| Crystal | Space group | System | Functional | Result |
|---|---|---|---|---|
| MnTeS4 | P2/m | - | r2SCAN+rVV10 | single-layer electron affinity 5.33 eV; monolayer thickness excluding van der Waals radii 2.88 Å; layer strain upon isolation from the bulk -0.3 %; interlayer distance in the bulk crystal 5.66 Å; minimum interlayer atom–atom distance 3.44 Å |
| (010)-oriented V2SiO4 surface | Pnma | terminated by a half-occupied layer of V over O | r2SCAN+U | change in distance of the outermost V atoms from the slab midplane on relaxation -0.38 Å |
| (001)-oriented LaMnTeO6 surface | C2/c | terminated by a half-occupied layer of La over O, from the bulk band edges | DFT-HSE06 | ionisation energy 4.1 eV |
| CoAl0.233Zr0.767 | Pm-3m | disordered solid solution | DFT-r2SCAN | enthalpy of formation -0.3 eV/atom |
| RbKS | Pnma | Sr-on-K substitution (SrK) | DFT-HSE06 | trap level Et − Ev (0/1+) 3.33 eV; trap depth Ec − Et (0/1+) 0.07 eV |
| Zr2Ti2N3 | C2/m | (31-1) surface, ending in Ti over Zr2N3 | DFT-r2SCAN | change in distance of the outermost Ti atoms from the slab midplane on relaxation -0.13 Å |
| chalcopyrite ZnSiP2 | I-42d | antisite P on the Zn sublattice (PZn) | DD-RSH-CAM | trap level Et − Ev (1-/0) 1.60 eV; trap depth Ec − Et (1-/0) 0.43 eV |
| (101)-oriented Ti3Ni4Sb4 surface | I-42m | terminated by Sb over Ni, from the bulk band edges | DFT-r2SCAN | ionisation energy 4.9 eV |